r²SCAN gives AgTaCu2 (P-6m2) an electronic density of states near the Fermi level (within about 0.2 eV) of 0.508 states/eV per atom, a mean Fermi velocity ⟨vF⟩ of 5.646 10⁵ m/s, a direction-averaged ωp of 5.966 eV, an intraband plasma energy for polarisation parallel to the basal plane of 6.543 eV, a ħω_p,c of 4.601 eV and a ⟨ρλ⟩ (orientational average) of 9.530 10⁻¹⁶ Ω m².
PET-OMAD-S (machine-learned potential) predicts that CaAlAs (I4/mmm) has a lowest zone-centre optic mode frequency (negative when imaginary) of 104.0 cm⁻¹.